RuMo2Se4 [P-1] / r²SCAN + SOC (remark: The undoped crystal's own electrons and holes change the coefficient by 10 μV/K or more up to 10¹⁸ per cm³ at 600 K and up to 10¹⁹ at 900 K, and the second set's often at heavier doping and lower temperature too. Those values, of which some even have their sign reversed, hang on the gap, and on giving electrons and holes the same relaxation time. r2SCAN usually makes a gap too narrow. HSE06 gives these bands a gap of 0.85 eV) / Seebeck coefficient α without doping (third most conductive axis, T = 300 K): 207 μV/K / Seebeck coefficient α without doping (third most conductive axis, T = 600 K): 76 μV/K / Seebeck coefficient α without doping (third most conductive axis, T = 900 K): 57 μV/K